Calculated properties

According to Boltzmann equation in PET-MAD, on a structure that the potential relaxed and DFT didn't, Cu2MoO4 (R-3) (temperature: 300) has a mean frequency-normalised phonon linewidth at 300 K from MLIP-based Boltzmann transport of 23.19 %.
At the GGA-PBEsol level, Li2La2Pr4Ga (I4/mmm) shows a lowest optical phonon frequency at Γ of 29 cm-1, a maximum zone-center phonon frequency without the nonanalytic correction of 291 cm-1 and a frequency of La vibrating in phase with its periodic images of 53 cm-1.